When WTa₂ in P-3m1, No. 164 is calculated with PW91, the mean density of states in a window of roughly ±0.2 eV centred on E_F is 0.914 states/eV per atom.

We ran HSE06@PBE on Cd₂InGa₃O₈ in R-3m, No. 166 (under biaxial strain of +1.2% in the (0001) plane) and found that its theoretical energy gap is 2.83 eV.